transition-state theory on HSE06-D3(BJ)//r2SCAN+rVV10 gives the reaction GeH2* → GeH* + H* (decomposition of an adsorbed fragment; the group's H moves to a surface Ge atom that is two bonds from its site) bridging the two atoms of one dimer (Ge and Ge) on otherwise clean silicon (001)-(2×1) surface whose top atomic layer is germanium (surface cell area 2.36 nm²) (remark: r2SCAN+rVV10 missed its lab check on barriers; a lower path may exist; a state with two lone dangling bonds may have a lower, spin-polarized form) a log₁₀ of the first-order rate constant for barrier crossing at 400 °C, in s⁻¹ of 4.7, a log₁₀ of the first-order rate constant for barrier crossing at 600 °C, in s⁻¹ of 6.6, a log₁₀ of the first-order rate constant for barrier crossing at 800 °C, in s⁻¹ of 7.8 and a log₁₀ of the first-order rate constant for barrier crossing at 1000 °C, in s⁻¹ of 8.6.